Simulation summary

- tetragonal Au₈FeMnSc₂ (space group I4/mmm, No. 139): TPSS density of states within about 0.4 eV of the Fermi level 0.531 states/eV per atom, spin polarisation near the Fermi level -30.44 %, largest spin moment on one atom 4.025 μB
- monoclinic Zn₂Ag₄Ca₃Sr₃ (space group C2/m, No. 12): r2SCAN+D3(BJ) density of states within about 0.4 eV of the Fermi level 0.692 states/eV per atom, energy of mixing from Ca3Ag2Zn and Sr3Ag2Zn in the Cmmm structure 18.98 meV/atom
- monoclinic Al₂In₄NSb₅ (space group Pm, No. 6): HSEsol density of states within about 0.4 eV of the Fermi level 0.102 states/eV per atom
- tetragonal Pb₃Lu₆O₂ (space group I4/mmm, No. 139), in the La₆Pb₃O₂ lattice: r²SCAN (remark: doubtful: a control may not isolate what it is meant to, or may not be quite as described) density of states within about 0.4 eV of the Fermi level 0.522 states/eV per atom
- orthorhombic PtSi (space group Pnma): r2SCAN+SOC density of states within about 0.4 eV of the Fermi level 0.234 states/eV per atom
- tetragonal Pb₃GeTe₈ (space group P422, No. 89): HSE06 density of states within about 0.4 eV of the Fermi level 0.089 states/eV per atom, highest zone-centre vibration of the computed cell 181.3 cm⁻¹
- rhombohedral ZrKTe₂ (space group R3m, No. 160): mTASK density of states within about 0.4 eV of the Fermi level 0.486 states/eV per atom
- triclinic W₁₀MoNb (space group P1̄, No. 2): TM density of states within about 0.4 eV of the Fermi level 0.434 states/eV per atom
- monoclinic Sn₂MoHfS₈ (space group C2/m, No. 12): mBEEF density of states within about 0.4 eV of the Fermi level 0.432 states/eV per atom
- rhombohedral In₂B₅N₆P (space group R3m, No. 160): LDA density of states within about 0.4 eV of the Fermi level 0.172 states/eV per atom
- tetragonal V₄Nb₂ZrHfGe₄ (space group I4mm, No. 107): HISS density of states within about 0.4 eV of the Fermi level 0.315 states/eV per atom
- orthorhombic PdNiCa₂ (space group Immm, No. 71): HISS density of states within about 0.4 eV of the Fermi level 0.326 states/eV per atom
- tetragonal PbHf₄GeAs₆ (space group I4̄2m, No. 121): PBEsol density of states within about 0.4 eV of the Fermi level 0.391 states/eV per atom
- tetragonal Ag₃Y₂ (space group I4/mmm, No. 139): PBEsol density of states within about 0.4 eV of the Fermi level 0.640 states/eV per atom, highest zone-centre vibration of the computed cell 164.7 cm⁻¹
- monoclinic La₆AsP₂Sb₃ (space group C2/m, No. 12): PBEsol density of states within about 0.4 eV of the Fermi level 0.241 states/eV per atom, highest zone-centre vibration of the computed cell 217.3 cm⁻¹, energy of mixing from La2AsSb and La2PSb in the R-3m structure 1.067 meV/atom
- monoclinic Ni₆Zr₂HfSc₃ (space group C2/m, No. 12), -1% biaxial strain parallel to (001): optB88-vdW density of states within about 0.4 eV of the Fermi level 0.885 states/eV per atom